Calculated properties

| Compound | Case | Theory | Proportion of Mo 4d character in the vertically ionised molecular orbital [%] | Proportion of Cl 3p character in the vertically ionised molecular orbital [%] | Proportion of O 2p character in the vertically ionised molecular orbital [%] | Root-mean-square radius of the orbital emptied on vertical ionisation [angstrom] |
|---|---|---|---|---|---|---|
| gaseous MoCl2(OEt) | name: dichloro(ethoxo)molybdenum | ωB97M-V//ωB97X-D3(BJ) | 72 | 10 | 10 | 1.5 |